Calculated properties

rVV10 predicts that ZrWSe₂Te₂ [P6̄m2] (remark: doubtful: the cell is unstable against strain in DFT) has a c11 of 25.84 GPa, a c12 of 43.18 GPa, a c13 of 27.69 GPa, a c33 of 46.06 GPa and a c44 of 11.28 GPa.
SevenNet-0 (machine-learned potential) gives Rb₄OBrI [I4mm] a c11 of 24.95 GPa, a c12 of 6.58 GPa, a c13 of 7.80 GPa, a c33 of 23.26 GPa and a c44 of 0.22 GPa.
MACE-MPA-0+D3(BJ) (machine-learned potential) gives tetragonal scheelite LuNbO₄ (remark: doubtful: the cell is unstable against strain in DFT) a c11 of 280.3 GPa, a c12 of 124.6 GPa, a c13 of 67.13 GPa, a c33 of 215.6 GPa and a c44 of 34.56 GPa.
SevenNet-0 (machine-learned potential) predicts that CuAu₂Zn₃ [P4/mmm] has a c11 of 106.5 GPa, a c12 of 110.8 GPa, a c13 of 115.2 GPa, a c33 of 133.6 GPa and a c44 of 13.24 GPa.
PET-OMAD-S (machine-learned potential) predicts that MgB₂C₂ [I4/mcm] (remark: doubtful: the cell is unstable against strain in DFT) has a c11 of 371.8 GPa, a c12 of 450.1 GPa, a c13 of -31.13 GPa, a c33 of 214.8 GPa and a c44 of 7.07 GPa.
SevenNet-l3i5 (machine-learned potential) gives Ir₂NiSi₆ [P3̄m1] a c11 of 157.6 GPa, a c12 of 132.2 GPa, a c13 of 157.0 GPa, a c33 of 219.3 GPa and a c44 of 0.28 GPa.
PET-OMat-S+D3(BJ) (machine-learned potential) predicts that CsCaIrH₆ [F4̄3m] (remark: doubtful: the cell is unstable against strain in DFT) has a c11 of 55.38 GPa, a c12 of 21.91 GPa and a c44 of -24.10 GPa.
PET-OMat-S (machine-learned potential) gives Pt₂Fe₇ [P3̄1m] (remark: doubtful: the cell is unstable against strain in DFT) a c11 of 182.9 GPa, a c12 of 136.0 GPa, a c13 of 142.7 GPa, a c33 of 204.7 GPa and a c44 of -456.9 GPa.
PBEsol gives RbCl₃ [R3̄m] a c11 of 10.57 GPa, a c12 of 8.64 GPa, a c13 of 8.01 GPa, a c33 of 15.30 GPa and a c44 of -0.05 GPa.
PBEsol gives Mg2Ir2P [P4/mbm] (remark: doubtful: the cell is unstable against strain in DFT) a c11 of 172.9 GPa, a c12 of 282.2 GPa, a c13 of 80.94 GPa, a c33 of 186.8 GPa and a c44 of 39.58 GPa.
MACE-MPA-0 (machine-learned potential) predicts that Cs3Ag2Cl2Br3 [I4/mmm] has a c11 of 15.93 GPa, a c12 of 23.23 GPa, a c13 of 7.69 GPa, a c33 of 27.29 GPa and a c44 of 2.72 GPa.
PBEsol predicts that MgHgF₄ [P4/mmm] (remark: doubtful: the cell is unstable against strain in DFT) has a c11 of 124.5 GPa, a c12 of 103.5 GPa, a c13 of 70.18 GPa, a c33 of 226.8 GPa and a c44 of -135.3 GPa.
N12 gives Sb₂O₂Se [I4/mmm] a c11 of 171.6 GPa, a c12 of 88.86 GPa, a c13 of 43.61 GPa, a c33 of 122.6 GPa and a c44 of -35.28 GPa.
SOGGA gives KLi₂CuO₂ [I4/mmm] a c11 of 76.29 GPa, a c12 of 50.53 GPa, a c13 of 41.26 GPa, a c33 of 68.20 GPa and a c44 of -1.26 GPa.
PET-OMAD-S (machine-learned potential) predicts that MgAuAs [P6₃mc] has a c11 of 101.6 GPa, a c12 of 108.6 GPa, a c13 of 46.48 GPa, a c33 of 116.0 GPa and a c44 of 23.43 GPa.
PBEsol gives K₂HgSiS₄ [I4̄2m] (remark: doubtful: the cell is unstable against strain in DFT) a c11 of 39.02 GPa, a c12 of 32.74 GPa, a c13 of 24.74 GPa, a c33 of 75.65 GPa and a c44 of -20.97 GPa.
PBEsol predicts that Ta₂Ir [I4/mmm] (remark: doubtful: the cell is unstable against strain in DFT) has a c11 of 286.5 GPa, a c12 of 315.7 GPa, a c13 of 199.2 GPa, a c33 of 364.5 GPa and a c44 of 98.06 GPa.
PET-MAD-S 1.6 (machine-learned potential) predicts that Hg₃BeSe₂Te₂ [R3m] has a c11 of 46.60 GPa, a c12 of 46.83 GPa, a c13 of 33.60 GPa, a c33 of 93.66 GPa and a c44 of 14.46 GPa.
SevenNet-l3i5 (machine-learned potential) gives NaOsF₆ [R3̄m] (remark: doubtful: the cell is unstable against strain in DFT) a c11 of -12.79 GPa, a c12 of 66.41 GPa, a c13 of 17.30 GPa, a c33 of 22.06 GPa and a c44 of 3.97 GPa.
PET-OMat-S+D3(BJ) (machine-learned potential) predicts that NaLi3ZrSe4 [P-43m] has a c11 of 40.31 GPa, a c12 of 14.21 GPa and a c44 of 0.14 GPa.
HSE06 gives Pd₃CuZn₂ [P4/mmm] (remark: doubtful: the cell is unstable against strain in DFT) a c11 of 141.5 GPa, a c12 of 167.8 GPa, a c13 of 126.1 GPa, a c33 of 194.8 GPa and a c44 of 72.31 GPa.
PET-OMAD-S (machine-learned potential) predicts that Si₅C₃Ge₂ [I4̄m2] has a c11 of 201.8 GPa, a c12 of 77.45 GPa, a c13 of 126.5 GPa, a c33 of 203.4 GPa and a c44 of -72.94 GPa.
MACE-MPA-0 (machine-learned potential) gives CdMgO₂ [P6₃/mmc] a c11 of 104.0 GPa, a c12 of 48.10 GPa, a c13 of 59.61 GPa, a c33 of 242.3 GPa and a c44 of -37.09 GPa.
MACE-MPA-0 (machine-learned potential) gives ZrNi₂As₂ [I4/mmm] (remark: doubtful: it relaxed to a cell whose proportions differ from the given one's by over 8%) a c11 of 173.7 GPa, a c12 of 109.7 GPa, a c13 of 134.9 GPa, a c33 of 204.7 GPa and a c44 of -53.23 GPa.
PET-MAD-S 1.6+D3(BJ) (machine-learned potential) predicts that K3PS4 [I-43m] has a c11 of 47.56 GPa, a c12 of 7.47 GPa and a c44 of -7.43 GPa.
PBEsol gives CsCuI2 [P4/nmm] a c11 of 25.63 GPa, a c12 of 29.40 GPa, a c13 of 5.52 GPa, a c33 of 29.40 GPa and a c44 of 2.14 GPa.
PET-OMat-S (machine-learned potential) gives MoHgInF₆ [P312] a c11 of -33.38 GPa, a c12 of 60.24 GPa, a c13 of 1.09 GPa, a c33 of 12.86 GPa and a c44 of 0.00 GPa.
PBEsol predicts that AgIn₂AlF₆ [Fm3̄m] has a c11 of 84.43 GPa, a c12 of 49.83 GPa and a highest phonon frequency at q = 0 for the cell used in the calculation of 561.1 cm-1.
PET-OMat-S (machine-learned potential) gives HfTiV₄ [F4̄3m] a c11 of 98.12 GPa, a c12 of 132.1 GPa and a c44 of 3.04 GPa.
PET-OMat-S (machine-learned potential) predicts that Cs2NaTaTe4 [I-42m] has a c11 of 22.90 GPa, a c12 of 5.45 GPa, a c13 of 3.72 GPa, a c33 of 25.19 GPa, a c44 of 0.67 GPa and a highest phonon frequency at q = 0 for the cell used in the calculation of 206.3 cm-1.
MACE-MPA-0 (machine-learned potential) gives Nb4B2SnO [P-6m2] a c11 of 264.9 GPa, a c12 of 125.8 GPa, a c13 of 140.2 GPa, a c33 of 283.2 GPa and a c44 of -10.48 GPa.
PBEsol gives LiN₃ [R3̄m] (remark: doubtful: the cell is unstable against strain in DFT) a c11 of 56.82 GPa, a c12 of 19.19 GPa, a c13 of 17.28 GPa, a c33 of 163.7 GPa and a c44 of -15.20 GPa.